Calculated properties

With mBJ, we obtain for tetragonal Mn2OSe in #115 (remark: doubtful) a reciprocal of the direction-averaged inverse hole effective mass of 0.505 m0.